First-principles data

| compound | space group | case | functional | cell volume per atom [Å^3/atom] |
|---|---|---|---|---|
| SrPbTi2O6 | I4mm | -1.5% uniaxial strain along [100] | PET-MAD-S 1.6+D3(BJ) (machine-learned potential) | 12.0 |
| RhNiAl2 | P4/mmm | at 6 GPa | PBEsol | 12.2 |